First-principles data

[r2SCAN+rVV10] Ba4 O9 Ti2 (Pmma, #51): average volume per atom = 15.0 A^3/atom
[r²SCAN] Hf1 Si2 Tc1(0 2 1) (Pbam, #55): surface energy γ = 2.08 J/m2